Computed values

GAM predicts that Cu$_{2}$AgInP$_{2}$O$_{8}$ (C2/m, no. 12) (remark: doubtful: it includes the strain energy of another functional's geometry) has a ΔE$_{mix}$ vs. C2/m Ag$_{3}$InP$_{2}$O$_{8}$ and C2/m Cu$_{3}$InP$_{2}$O$_{8}$ of -1.672 meV per atom.